* Ti$_8$CO$_4$ (space group P-4m2), neutral point defect V$_\text{Ti}$ (next to 4 O), 26-atom supercell, elemental reference states: r2SCAN meta-GGA ΔE$_f$ 1.26 eV
* Mo2S2SeTe (space group C2/m), sheet, 2 layers: r2SCAN+D3(BJ) directionally averaged hole effective mass (harmonic mean) 2.270 m_0
* Zr$_6$CoGa$_2$ (space group P-62m), point defect Ta$_\text{Zr}$ (14-fold site), 16.7% Ta-doped: MS-B86bl DOS near E$_F$ (about ±0.4 eV) 1.010 states/eV per atom
* La2Pt4AlSi3 (space group C222), Ge substituting for Si (4-fold site), 1 in 9: MACE-MPA-0 (machine-learned potential) energy of substitution 0.26 eV
* (1 0 0) LaPtPdAl$_2$ surface (space group P4/nmm), d$_{slab}$ = 8.7 Å: HSE12s workfunction 3.82 eV
* (1 0 0) LaTiAlGe$_2$ surface (space group I-4m2), d$_{slab}$ = 6.1 Å: r2SCAN meta-GGA workfunction 3.97 eV
* MnFePdNi (space group P3m1), (11-20) surface, 3.8 Å film: DFT (PBEsol) average nearest-neighbor distance 2.418 Å, distance between the top and bottom atomic planes of the slab 2.864 Å, shortest interatomic distance d$_{min}$ 2.318 Å
* NbFeCoGa (space group F-43m): GAM total magnetic moment per atom 0.25 μ_B/atom
* (11-20) YNi$_4$GaAl$_2$ surface (space group R-3m), d$_{slab}$ = 6.0 Å: r2SCAN meta-GGA DOS near E$_F$ (about ±0.2 eV) 0.591 states/eV per atom
* Sr$_2$CuO$_3$ (space group Immm): MS-PBEl DOS near E$_F$ (about ±0.4 eV) 0.123 states/eV per atom
* Rb$_2$Co$_2$NiS$_4$ (space group Fmmm), point defect Fe$_\text{Ni}$, 1 in every 4 substituted: HSE06 hybrid DFT energy of substitution 0.49 eV
* Rb$_5$NaO$_2$Te (space group P4/mmm), neutral point defect V$_\text{O}$, 36-atom host supercell: r2SCAN meta-GGA mean radial displacement of the defect's first coordination shell (positive outward) 0.333 Å, max. displacement of host atoms 0.333 Å
* (0 0 1) U$_2$RuC$_2$ surface (space group I4/mmm), d$_{slab}$ = 18.5 Å: r2SCAN meta-GGA DOS near E$_F$ (about ±0.2 eV) 0.731 states/eV per atom, degree of spin polarisation around E$_F$ 78.11 %, largest local spin magnetic moment μ$_{spin}$ 1.130 μB
* Au$_7$Zn (space group Fm-3m), point defect Ag$_\text{Zn}$, 1 in every 4 substituted: PET-MAD-S 1.6 (machine-learned potential) energy of substitution 0.23 eV
* La2Se3 (space group R-3c), P substituting for Se, 16.7% P: HSE06 hybrid DFT theoretical widest band gap in the vicinity of the Fermi level 1.284 eV, theoretical highest occupied to lowest unoccupied eigenvalue gap 1.197 eV, cell spin magnetic moment 1 μB, largest local spin magnetic moment μ$_{spin}$ 0.325 μB [observed: undoped La2Se3 (I-43d): band gap = 2.3 eV]
* FeCuAl (space group P4/nmm): rVV10 DOS near E$_F$ (about ±0.2 eV) 0.448 states/eV per atom, degree of spin polarisation around E$_F$ -4.17 %, largest local spin magnetic moment μ$_{spin}$ 2.039 μB
* Zr$_2$TiNi (space group P4mm): DFT-LDA theoretical bandgap energy 0.00 eV
* Sc2NbZn (space group P4/mmm), neutral Sc-on-Nb antisite, 32-atom cell, from the pure elements: r2SCAN+SOC (remark: doubtful: it includes the strain energy of another functional's geometry) ΔE$_f$ -0.25 eV
* Fe$_4$TiSi$_3$ (space group P4/mmm), point defect Sn$_\text{Si}$ (site 1 of 3), 1 in every 12 substituted: DFT (PBEsol) energy of substitution 2.95 eV
* (0 0 1) ScIrAl$_2$ surface (space group Cmcm), d$_{slab}$ = 10.5 Å: DFT-LDA (remark: doubtful: it includes the strain energy of another functional's geometry) γ$_{surf}$ 1.92 J m⁻²
* GdRu2B2 (space group Fddd): DFT (PBEsol) DOS near E$_F$ (about ±0.2 eV) 0.387 states/eV per atom, degree of spin polarisation around E$_F$ 7.50 %, largest local spin magnetic moment μ$_{spin}$ 6.946 μB
* Zr$_2$TaGe$_2$ (space group P4/mbm): MS2 DOS near E$_F$ (about ±0.4 eV) 0.485 states/eV per atom
* Ni$_6$InSb (space group P-6m2), neutral point defect V$_\text{Ni}$ (site 2 of 2), 24-atom host supercell: r2SCAN meta-GGA DOS near E$_F$ (about ±0.4 eV) 0.886 states/eV per atom
* (10-10) FeCo$_5$ surface (space group P-62m), d$_{slab}$ = 11.1 Å: r2SCAN meta-GGA DOS near E$_F$ (about ±0.2 eV) 0.884 states/eV per atom, degree of spin polarisation around E$_F$ -76.33 %, largest local spin magnetic moment μ$_{spin}$ 2.758 μB